DFT results

Within PBEsol, the V-Cr-Pd compound V5CrPd2 (P-4m2) is found to have a magnetic moment per atom of 0.07 μB/atom.

Within HSE06, a Pb atom occupying an As lattice site in Pt5NiAs (platinum nickel arsenide) (Pmmm) (1/4 substitution) is found to have a total spin moment ms of the cell of 0.000 Bohr magnetons.

The (11-20) surface of KBaSb (P63/mmc) (8.9 Å film) was studied in r²SCAN, where its nearest-neighbor distance averaged over all atoms equals 3.514 Å, its z_max − z_min of the slab's atomic positions equals 6.384 Å and its minimum atomic pair distance r_min equals 3.363 Å.

the lanthanum titanium trioxide (100) surface (C2/m) (13.1 Å thick film) was studied in PBEsol, where its work function φ equals 1.86 eV.

Within PBEsol, a (001)-oriented surface of Zr-Ni compound Zr2Ni7 (C2/m) (6.0 Å thick film) is found to have a work function φ of 4.98 eV.

the cobalt phosphosulfide (100) surface (P21/c) (10.7 Å thick film) was studied in r2SCAN+rVV10, where its EA equals 4.71 eV.

Within PET-MAD-S 1.6 (machine-learned potential), a (110)-oriented surface of Mg-Sc-Hf compound Mg3Sc4Hf (P4/mmm) (4.5 Å thick film) is found to have a surface energy γ of 1.11 J m-2.

Within HSE06, Sc4BiSb2 (scandium bismuth antimonide) (I-42d) is found to have a DOS near EF (about ±0.4 eV) of 0.842 states/eV per atom.

The (11-20) surface of MgB (R-3m) (9.4 Å film) was studied in HSE06, where its work function φ equals 4.00 eV.

Within HSE12s, Mg substituting for Al in Pt3Al (I4/mcm) (1 in 8) is found to have a DOS near EF (about ±0.4 eV) of 0.438 states/eV per atom.

Within vdW-DF3-opt2, the germanium telluride (001) surface (P4/m) (9.9 Å thick film) is found to have an EA of 4.46 eV. As measured, GeTe (R3m) has an electron affinity of 4.2 eV (2e+20 carriers per cm³, from Al-Al2O3-GeTe junction, tunnelling).

BaTiAsPO8 (P3) was studied in PBEsol, where its calculated E_gap equals 2.85 eV.

Within MACE-MPA-0 (machine-learned potential), Ba2BiAs5 (barium bismuth arsenide) (Cm) is found to have a polycrystalline shear wave velocity of 1.629 km/s and a Debye temperature from elastic constants of 174.4 K.

Within SG4, a neutral vacant Ir site (next to 11 Ir and 1 Pt) in Ir-Pt compound Ir8Pt (I4/mmm) (supercell of 27 atoms) is found to have a DOS near EF (about ±0.4 eV) of 1.033 states/eV per atom.

A Hf atom occupying a Ti lattice site (site 1 of 5) in titanium aluminide (P3m1) (1/20 substitution) was studied in rev-vdW-DF2 (remark: doubtful: it includes the strain energy of another functional's geometry), where its substitution energy E_sub equals 0.05 eV.

A (010)-oriented surface of SrCa2Te3 (strontium calcium telluride) (Immm) (6.4 Å thick film) was studied in HSE06, where its VBM depth below vacuum equals 5.27 eV.

A (001)-oriented surface of V-Ni compound V2Ni13 (P-1) (12.3 Å thick film) was studied in PBEsol, where its DOS near EF (about ±0.2 eV) equals 1.392 states/eV per atom.

Within HSE06, a F atom occupying an O lattice site (4-fold site) in Ba2Sc2O5 (barium scandium oxide) (Cm) (1/20 substitution) (remark: doubtful: the cell, or its vacuum, may be too small for this result) is found to have a calculated largest energy gap near the Fermi level of 2.331 eV and a calculated E_gap (HOMO-LUMO) of 1.286 eV.

A film with its surfaces parallel to the (110) planes of Pt-Pd compound Pt3Pd2 (≈8-Å-thick layer, film plane {100} in the underlying cubic frame, outermost Pd exchanged for Cu) was studied in LDA, where its DOS near EF (about ±0.2 eV) equals 1.584 states/eV per atom.

the Sr2CuGe2O7 (100) surface (P-421m) (8.3 Å thick film) was studied in r²SCAN, where its nearest-neighbor distance averaged over all atoms equals 1.848 Å, its z_max − z_min of the slab's atomic positions equals 6.854 Å and its minimum atomic pair distance r_min equals 1.676 Å.

A (10-11)-oriented surface of In3Se2 (indium selenide) (R-3m) (3.5 Å thick film) was studied in HSE06 (remark: doubtful), where its work function φ equals 4.06 eV.

Within r2SCAN+rVV10, Ge2Bi3SbTe8 (Pm) is found to have a hole conductivity effective mass (directional harmonic mean) of 0.143 m_e and an excess enthalpy over a mechanical mixture of R-3m GeBi2Te4 and R-3m GeSb2Te4 of 0.445 meV atom⁻¹.

Within r2SCAN-L, the (110) surface of Sc3Ru2Cu (P4/mmm) (9.1 Å film) is found to have a work function φ of 3.95 eV.

the BaPt2AsSb (010) surface (P21/m) (4.6 Å thick film) was studied in HSE06, where its calculated E_gap equals 0.00 eV.

A neutral vacant Zn site (site 4 of 5) in Be2Zn5S4Se3 (R3m) (56-atom supercell, elemental reference states) was studied in HSE06 (remark: doubtful: it includes the strain energy of another functional's geometry), where its defect formation energy equals 4.05 eV.

RhAgF6 (rhodium silver fluoride) (R-3) was studied in r²SCAN, where its DOS near EF (about ±0.4 eV) equals 0.495 states/eV per atom, its electron spin polarization in an energy window around EF equals -83.08 % and its highest spin magnetic moment among all atomic sites equals 0.769 Bohr magnetons.

MgZnSe2 (magnesium zinc selenide) (Pm) was studied in HSE06, where its ΔHf equals -1.13 eV/atom.

An As atom occupying a P lattice site in cristobalite-type PNO (I212121) (1/12 substitution) was studied in HSE06, where its calculated largest energy gap near the Fermi level equals 5.939 eV and its calculated E_gap (HOMO-LUMO) equals 5.939 eV.

A (101)-oriented surface of Hf5RhSb2 (hafnium rhodium antimonide) (I4/mcm) (12.2 Å thick film) was studied in GAM, where its DOS near EF (about ±0.2 eV) equals 1.038 states/eV per atom.

Within optB88-vdW, a Hg atom occupying a Cd lattice site (site 1 of 2) in MgCd2Zn3O6 (magnesium cadmium zinc oxide) (Pm) (1/4 substitution) (remark: doubtful: it includes the strain energy of another functional's geometry) is found to have a substitution energy E_sub of 1.80 eV.

the CaBiO2I (100) surface (I4mm) (8.0 Å thick film) was studied in LDA, where its EA equals 3.43 eV.

A (010)-oriented surface of TiV2WN2 (titanium vanadium tungsten nitride) (Imm2) (8.4 Å thick film) was studied in v2-sregTM, where its work function φ equals 3.90 eV.